DFT results

[HISS] near-interface oxygen vacancy in a-HfO2/a-InGaZnO4, 0.1 Å into the amorphous InGaZnO4 from interface 2, total charge +1, reaction: H in the O vacancy → the vacancy + H on a nearby anion (remark: one path at one site in one model; the products have a lower arrangement; not checked against measurements): Ea,rev = 0.42 eV, reaction energy, ΔE = 1.01 eV
[ωB97M-V//ωB97X-D3(BJ)] the gas-phase dissociation WCl4(NH2) → WCl3(NH2) + Cl (remark: not checked against measurements): energy required to break the bond at T = 0 K = 3.25 eV
[a mean-field microkinetic model on r2SCAN+rVV10//rev-vdW-DF2 (worse than guessing on published processes)] CoSi thermal ALD on Co/Si-terminated CoSi(100) using sequential pulses of CoCl2(TMEDA), SiCl4 and H2, doses: 10 Pa for 2 s then 100 Pa for 10 s then 100 Pa for 10 s, with 5 s purges, tmeda: tetramethylethylenediamine (remark: this model missed its lab check; growth from the precursor alone may be false; the precursor already loosens a ligand as it lands; the model has no sink for the precursor's carbon, so any that stays limits growth; the slab's lower magnetic state isn't used): lowest deposition temperature within the ALD window, scanned from 50 to 400 °C = 225 °C
[HSE06-D3(BJ)//r2SCAN+rVV10] clean Si(001)-2x1, Ge top layer, reaction Sb (second layer) + Ge (top layer) → Sb (top layer) + Ge (second layer) (direct exchange between the top two layers; the two bonded atoms swap places directly, with no adatom or vacancy to help), 2.36 nm² cell (remark: not checked against measurements): activation energy = 1.38 eV, Ea,rev = 1.93 eV, maximum uphill energy along the reaction pathway, from any state to any later one = 1.38 eV
[PBE0-D3(BJ)] the gas-phase reaction InCl2(OSiH3) → InCl2 + OSiH3 (remark: not checked against measurements): bond dissociation energy at 298 K (as an enthalpy) = 336.6 kJ mol⁻¹, entropy of reaction, ΔS_rxn (T = 298 K, P = 1 bar) = 159 J/(mol K)
[RPBE ΔSCF on r2SCAN+rVV10 geometries] clean (100)-oriented TiN surface, C atom (bonded to 3 H and C) of intact adsorbed EtOH, coverage 0.86 per nm² (remark: not checked against measurements; the hole is probably overscreened in this small cell): core-level C 1s binding-energy shift (relative to C bonded to 3 H and C in gaseous EtOH, after adding the adsorbate-free surface's work function) = -1.76 eV
[harmonic transition-state theory on optB88-vdW//rev-vdW-DF2] scission of a ring bond in cyclo[CH(O)CHCHCHCH]*, yielding CHCHCHCHCHO*, on Cu(111) (remark: the same calculation in rev-vdW-DF2 missed its lab check on barriers): base-10 logarithm of the forward reaction rate constant in s⁻¹ at 200 °C = 5.3, base-10 logarithm of the forward reaction rate constant in s⁻¹ at 300 °C = 6.7, base-10 logarithm of the forward reaction rate constant in s⁻¹ at 400 °C = 7.7, log10(k_−1/s⁻¹), reverse step, T = 300 °C = 7.2
[rev-vdW-DF2] the reaction Al(C2H5)2(dmap)* → Al(C2H5)(dmap)* + C2H5* on Al/Ni-terminated NiAl(110), dmap: 1-dimethylamino-2-propoxide (remark: this method missed its lab check): ETS − EIS, with the adsorbed reactant as initial state = 0.31 eV, transition-state energy referenced to the vapour-phase reactant = -1.40 eV
[r2SCAN + T-matrix and Boltzmann transport] Ga1 P1, point defect C_{Ga}, charge -1, C relaxed off the site, no free-carrier scattering, 1e20 defects/cm³ (remark: this method missed its lab check on dopants that give free carriers): κ_lat at 300 K with the defects modeled as pure mass disorder = 71.1 W/m·K
[CCSD(T)//ωB97X-D3(BJ)] gaseous SiMe3(NCO), name: (isocyanato)trimethylsilane (remark: not checked against measurements; the ion is at best metastable; a dipole-bound anion wouldn't show in this basis): electron affinity (adiabatic) = -0.59 eV
[ωB97M(2)//PBE0-D3(BJ)] gas-phase reaction Cr(CO)5(PMe3) → Cr(CO)4(PMe3) + CO (remark: this method missed its lab check): bond dissociation energy at 298 K (as an enthalpy) = 194.3 kJ mol⁻¹
[r2SCAN + Landauer transport] N-terminated rock-salt TaN(111) / CsCl-type RuAl(110) junction, listed from the bottom up, matched at 12:8 surface cells, strained by up to 2.2%, each crystal's close-packed rows turned from the last one's by 8° (remark: this method missed its lab check on sharp joins of pure metals; an idealized interface; it has moments that may be an artifact): area-specific resistance = 3.76 fΩ m², mean electron reflectivity (incidence from the lower TaN) = 86.5 %, averaged electron reflection probability from the overlying RuAl side = 83.3 %, Landauer G/A = 0.2260 ×10¹⁵ S/m²